formula  space group  case  functional  remark  axial ⁹¹Zr hyperfine coupling b (A∥ = a + 2b) [MHz]
monoclinic ZrO<sub>2</sub>  -  interstitial H, charge 0, spin 1/2, about C1 symmetry, nucleus: Zr with 7 O at 2.05 to 2.29 Å, 3.32 Å from the atom with the most spin  PBEsol on HSE06 geometries  hardly checked against measurements for such a metal; this charge is never the stable one; the orbital term is left out, and may be large; the isotropic part lacks core polarization  -1.96
ordered Hf<sub>0.5</sub>Zr<sub>0.5</sub>O<sub>2</sub>  #7  oxygen–hafnium divacancy, polar orthorhombic phase, Hf and Zr in alternate (001) planes, charge -3, spin 1/2, on the O site with 2 Hf and 1 Zr at a mean 2.11 Å, about C1 symmetry, nucleus: Zr with 6 O at 2.02 to 2.28 Å, with the most spin  DD-PBE0 on HSE06 geometries  hardly checked against measurements for such a metal; the orbital term is left out, and may be large; the isotropic part lacks core polarization  -13.2